trigonal Hg2CdSeTe2 in P3m1, #156, on the lattice of Hg2ZnSeTe2
functional: PBE0
theoretical Eg (direct): 0.838 eV